Simulation summary

## Ag7Sn in Fm-3m
r2SCAN+rVV10 results
bulk elastic modulus: 106 GPa

## ZnNi4O5 in C2/m
r²SCAN results
bulk elastic modulus: 212 GPa

## Pr2Tb3Ga4 in Pnma
r2SCAN+rVV10 results
bulk elastic modulus: 64 GPa

## LuMoSi in Pnma
r²SCAN results
bulk elastic modulus: 139 GPa

## Li2Mn3(BO3)3 in P1
r2SCAN+U results
bulk elastic modulus: 79 GPa

## UCoNi in Imma
r²SCAN results
bulk elastic modulus: 146 GPa

## Ba2Ir3O8 in C2/m
r²SCAN results
bulk elastic modulus: 121 GPa

## Mg2VO3 in C2/m
r2SCAN+U results
bulk elastic modulus: 173 GPa

## Pb2PtO6 in Pnnm
r²SCAN results
bulk elastic modulus: 144 GPa

## Sc2Co in I4/mcm
r²SCAN results
bulk elastic modulus: 75 GPa

## Cs2In7Sb in P-4m2
r2SCAN+rVV10 results
bulk elastic modulus: 31 GPa

## Gd2Ni2O5 in C2/c
r²SCAN results
bulk elastic modulus: 167 GPa

## Mg2CoH5 in P4/nmm
r²SCAN results
bulk elastic modulus: 77 GPa

## Ta3Co5B2 in P4/mbm
r²SCAN results
bulk elastic modulus: 260 GPa

## Sc3CrC4 in Immm
r2SCAN+rVV10 results
bulk elastic modulus: 177 GPa

## Hf9Re4As in P6_3/mmc
r²SCAN results
bulk elastic modulus: 152 GPa

## Ta5GeSi2 in I4/mcm
r²SCAN results
bulk elastic modulus: 225 GPa

## Ni34Ti3O40 in I4/mmm
r2SCAN+U results
bulk elastic modulus: 191 GPa

## ErFe2Al in P6_3/mmc
r²SCAN results
bulk elastic modulus: 96 GPa

## Ni3Te2 in P2_1/m
r2SCAN+rVV10 results
bulk elastic modulus: 88 GPa

## IrTaO4 in I41md
r²SCAN results
bulk elastic modulus: 265 GPa

## Mg4Te3S in Pmm2
r²SCAN results
bulk elastic modulus: 41 GPa

## Ag2GeS3 in P21/c
r²SCAN results
bulk elastic modulus: 39 GPa

## Ti3Sb in I4/mcm
r²SCAN results
bulk elastic modulus: 113 GPa

## ScBC in P63/mmc
r²SCAN results
bulk elastic modulus: 231 GPa

## In2Ge2O7 in Fd-3m
r²SCAN results
bulk elastic modulus: 229 GPa

## LiY2TlO in P4/mmm
r²SCAN results
bulk elastic modulus: 81 GPa

## spinel CdGa2O4
r²SCAN results
bulk elastic modulus: 182 GPa

## AgCrF4 in P2_1/c
r²SCAN results
bulk elastic modulus: 61 GPa

## Ni3WO6 in R-3
r2SCAN+U results
bulk elastic modulus: 162 GPa

## Cu2MgSiSe2S2 in C2
r²SCAN results
bulk elastic modulus: 74 GPa

## Tl3BS3 in P2_1/m
r2SCAN+rVV10 results
bulk elastic modulus: 24 GPa